Simulation summary

- MgHf5Ni6 (Immm, #71): PBEsol average volume per atom 15.3 Å³/atom